Simulation summary

With DFT-PBEsol, we obtain for a (110) surface slab of TiNb (about 14 Å thick) a unit-cell edge length a of 3.224 Å, a unit cell dimension b of 4.560 Å, a ⟨d$_{NN}$⟩ of 2.719 Å and a vertical distance between the top and bottom atoms of 11.27 Å.
With DFT-PBEsol, we obtain for orthorhombic CaZn$_2$Sb$_2$ in Amm2 a unit-cell edge length a of 4.335 Å, a unit cell dimension b of 4.282 Å, a c of 13.37 Å, a density of 5.544 g/cm3, a ⟨d$_{NN}$⟩ of 2.791 Å and a shortest nearest-neighbor distance of 2.653 Å.
With DFT (r2SCAN), we obtain for monoclinic CsClF$_2$ in C2/m a unit-cell edge length a of 8.544 Å, a unit cell dimension b of 4.925 Å, a c of 5.557 Å, a density of 3.006 g/cm3, a ⟨d$_{NN}$⟩ of 2.151 Å and an interaxial angle β in the conventional cell of 102.8 degrees.
With DFT-PBEsol, we obtain for Rb substituting for K in KHS in R3m (1 in 12) a unit-cell edge length a of 4.939 Å, a c of 9.628 Å, a mean distance between the dopant and its 3 nearest neighbours of 2.950 Å and an atomic volume change ΔΩ/Ω$_0$ of 1.213 %.
Calculations on In6GaBi in P4/mmm with DFT (r2SCAN) yield a unit-cell edge length a of 4.914 Å and a c of 8.707 Å.
With DFT (r2SCAN), we obtain for Al incorporated on the Zn sublattice (site 5 of 5) in trigonal ordered Mg$_{0.375}$Zn$_{0.625}$S$_{0.875}$Se$_{0.125}$ in P3m1 (1 in 15) a unit-cell edge length a of 3.922 Å, a c of 25.44 Å, a mean distance between the dopant and its 4 nearest neighbours of 2.293 Å and an atomic volume change ΔΩ/Ω$_0$ of 0.598 %.
With DFT (r2SCAN), we obtain for monoclinic Ti$_3$W$_5$ in C2/m a unit-cell edge length a of 10.05 Å, a unit cell dimension b of 3.167 Å and a c of 8.998 Å.
With DFT (r2SCAN), we obtain for Ga incorporated on the Al sublattice (next to 8 Al and 4 W) in tetragonal W$_2$RuAl$_5$ in P4/mmm (1 in 20) a unit-cell edge length a of 3.795 Å, a c of 8.216 Å, a mean distance between the dopant and its 12 nearest neighbours of 2.785 Å and an atomic volume change ΔΩ/Ω$_0$ of 0.061 %.
With DFT (r2SCAN), we obtain for Bi incorporated on the Sb sublattice in tetragonal La$_4$SbSe$_3$ in I4/mmm (1 in 5) a unit-cell edge length a of 6.245 Å, a c of 12.46 Å, a mean distance between the dopant and its 6 nearest neighbours of 3.178 Å and an atomic volume change ΔΩ/Ω$_0$ of 0.316 %.
With DFT (r2SCAN), we obtain for monoclinic Ga$_3$AlBAs$_5$ in Cm a unit-cell edge length a of 12.86 Å, a unit cell dimension b of 3.874 Å and a c of 9.530 Å.
Calculations on rhombohedral Sc$_4$NiCu$_2$Ga in R$\bar{3}$m with DFT (r2SCAN) yield a unit-cell edge length a of 4.588 Å, a c of 22.42 Å, a density of 5.306 g/cm3, a ⟨d$_{NN}$⟩ of 2.746 Å and a shortest nearest-neighbor distance of 2.688 Å.
With DFT (r2SCAN), we obtain for triclinic Zn$_7$Ga$_3$ in P$\bar{1}$ a unit-cell edge length a of 3.826 Å, a unit cell dimension b of 4.974 Å and a c of 8.558 Å.